Calculated properties

formula, symmetry, system, expt., theory, remark, surface energy [J m-2]
alpha-Ti, -, "(0001) surface plane, 11.5-Å-thick slab", Ti (P63/mmc): mean surface energy 1.7 J/m², PBE, -, 1.96
T′-La2CuO4, -, "(100) surface plane, 4.0-Å-thick slab", -, r2SCAN, doubtful: it includes the strain energy of another functional's geometry, 1.09
ScAlO3, C2/m, "(100) surface, 12.3 Å film", -, SevenNet-l3i5 (machine-learned potential), -, 0.55
hexagonal NbZrN2, P-6m2, "(11-20) surface plane, 6.1-Å-thick slab", -, r2SCAN, doubtful: it includes the strain energy of another functional's geometry, 2.48
Al2AsSb, R3m, "(11-20) surface, 10.4 Å film", -, revTPSS, doubtful: it includes the strain energy of another functional's geometry, 0.58
tetragonal Li2AgF6, P42/mnm, "(100) surface plane, 4.7-Å-thick slab", -, PBEsol, -, 0.41
GeSc2SeTe3, Imm2, "(010) surface, 5.9 Å film", -, PET-OMAD-S (machine-learned potential), -, 0.25
beta-Sn3N4, -, "(0001) surface plane, 6.9-Å-thick slab", -, PBE+D3, doubtful: it includes the strain energy of another functional's geometry, 1.65
monoclinic Hf4PtCd, C2/m, "(100) surface plane, 17.3-Å-thick slab", -, PBE, -, 2.53
monoclinic Pb6S5Se, C2/m, "(100) surface plane, 12.8-Å-thick slab", -, PBE, -, 0.27
ThCr2Si2-type BaZn2P2, -, "(101) surface plane, 11.4-Å-thick slab", -, optB88-vdW, doubtful: it includes the strain energy of another functional's geometry, 0.80
tetragonal Hf2TiC3, I4/mmm, "(110) surface plane, 4.5-Å-thick slab", -, r2SCAN, -, 1.86
HfTa, R-3m, "(11-20) surface, 9.1 Å film", -, PBE, doubtful: it includes the strain energy of another functional's geometry, 2.03
trigonal CoCuGa3, P3m1, "(11-20) surface plane, 8.2-Å-thick slab", -, PBEsol, doubtful: it includes the strain energy of another functional's geometry, 1.37
rhombohedral TaNb3C4, R-3m, "(11-20) surface plane, 7.9-Å-thick slab", -, vdW-DF-cx, doubtful: it includes the strain energy of another functional's geometry, 3.74
orthorhombic MnCo3, Pmmm, "(110) surface plane, 4.0-Å-thick slab", -, MEAM (force field), "doubtful: the cells may differ in a second way, such as a distortion that only some of them made, so their differences needn't come from the stated change", 1.85